Computed values

Zr3CuN (Cmcm) was studied in r2SCAN meta-GGA, where its magnetization M equals 0.00 μB/atom. Within r2SCAN+rVV10, CsSb₂O₈P (C2/m) is found to have a B_0 of 83 GPa. Within RPBE, the (101) W₂B surface (I4/mcm) is found to have a surface energy γ of 3.11 J/m². CoTbGe (Pnma) was studied in r2SCAN meta-GGA, where its B_0 equals 75 GPa. SnIr₄Mg₃ (Pmmm) was studied in r2SCAN meta-GGA, where its enthalpy of formation equals -0.37 eV per atom. Ba₇CdO₁₆ (Cm) (spin polarisation off) was studied in PBE0, where its calculated band gap E_g equals 4.72 eV. the (112) In₅CoY surface (P4/mmm) was studied in r2SCAN meta-GGA (remark: on (112), with the saddle 0.06 eV below the gas), where its r2SCAN H₂O(g) dissociative chemisorption barrier equals 0.00 eV. The neutral point defect v_O in santarosaite (CuB₂O₄) (oxygen chemical potential at its upper limit) was studied in r2SCAN meta-GGA, where its E_form equals 3.82 eV. Within r2SCAN+rVV10, PtCu2 (I41/amd) is found to have an enthalpy of formation of -0.15 eV per atom. Within the RPA on parting layers (on PBEsol's orbitals, with r2SCAN+rVV10's spacing and relaxation), Mg₄O₅H₂ (P3̄m1) is found to have an exfoliation energy in the random phase approximation of 19.3 meV/Å². In₂AcCa (Fm3̄m) was studied in r2SCAN meta-GGA, where its enthalpy of formation equals -0.57 eV per atom. the (010) Sb₃AsS₆ surface (Pmc2₁) was studied in HSE06, as a correction to r2SCAN+rVV10 (remark: a learned potential puts a cut that couldn't be used 0.07 J/m² lower), where its HSE06 ionization potential equals 6.71 eV and its HSE06 electron affinity equals 5.27 eV. the (101̄1) Mo₆InS₈ Chevrel phase surface was studied in r2SCAN meta-GGA, where its surface energy γ equals 0.41 J/m². Within r2SCAN meta-GGA, Al₅Zn₁₂Ca₂ (R3̄m) is found to have a shear modulus G of 46 GPa and an elastic modulus (E) of 115 GPa. Ba2AlGe2 (C2/m) was studied in r2SCAN meta-GGA, where its B_0 equals 32 GPa. CdCu₂SiTeSe₃ (Cm) (species: Se, start: crystal) was studied in r2SCAN+rVV10 (remark: the crystal is unstable), where its mean energy to give off all its Se as a solid equals 0.60 eV per Se atom.